Simulation summary

When KFeCr4Se8 (space group F-43m, #216) is calculated with r2SCAN, the ρ is 4.78 g cm⁻³, the energy relative to the most stable decomposition products is 152 meV per atom and the cohesive energy is 3.55 eV per atom.
When Ti3Pt3Al2 (space group P63/mcm, #193) is calculated with PBE, the ρ is 10.11 g cm⁻³, the energy relative to the most stable decomposition products is 42 meV per atom, the cohesive energy is 5.79 eV per atom and the N(E_F) is 0.56 per eV per atom.
We ran r2SCAN on TiVO2 (space group R-3m, #166) and found that its ρ is 5.49 g cm⁻³, its energy relative to the most stable decomposition products is 222 meV per atom, its cohesive energy is 6.11 eV per atom and its N(E_F) is 0.28 per eV per atom.
We ran rev-vdW-DF2 on RbTl4Br5 (space group P4/mmm) and found that its ρ is 6.78 g cm⁻³ and its energy relative to the most stable decomposition products is 4 meV per atom.
When BaPt4Au (space group P-6m2) is calculated with r2SCAN, the ρ is 15.56 g cm⁻³, the energy relative to the most stable decomposition products is -9 meV per atom, the cohesive energy is 5.26 eV per atom and the N(E_F) is 0.62 per eV per atom.
When Mn4FeCo10Ge5 (space group I4/m, #87) is calculated with r2SCAN, the ρ is 8.87 g cm⁻³, the energy relative to the most stable decomposition products is -9 meV per atom, the cohesive energy is 4.48 eV per atom and the N(E_F) is 0.25 per eV per atom.
When LuSc2Ir2Ga3 (space group P3m1) is calculated with PBE, the ρ is 9.57 g cm⁻³, the energy relative to the most stable decomposition products is 36 meV per atom, the cohesive energy is 5.14 eV per atom and the N(E_F) is 0.26 per eV per atom.
When HfMoO4(TeO3) (space group R3, #146) is calculated with r2SCAN, the ρ is 4.43 g cm⁻³, the energy relative to the most stable decomposition products is 27 meV per atom and the cohesive energy is 5.69 eV per atom.
We ran r2SCAN on CeScMn4 (space group I-4m2, #119) and found that its ρ is 6.10 g cm⁻³, its energy relative to the most stable decomposition products is 35 meV per atom, its cohesive energy is 3.53 eV per atom and its N(E_F) is 1.03 per eV per atom.
We ran r2SCAN on SrCeAlO4 (space group I4mm, #107) and found that its ρ is 6.06 g cm⁻³, its energy relative to the most stable decomposition products is -14 meV per atom and its cohesive energy is 6.38 eV per atom.
We ran r2SCAN on Mn2OsBe3 (space group P63/mmc, #194) and found that its ρ is 8.09 g cm⁻³, its energy relative to the most stable decomposition products is 139 meV per atom, its cohesive energy is 4.49 eV per atom and its N(E_F) is 0.48 per eV per atom.
We ran PBE on TlCaBr3 (space group Cmcm) and found that its ρ is 4.70 g cm⁻³, its energy relative to the most stable decomposition products is -5 meV per atom and its cohesive energy is 3.21 eV per atom.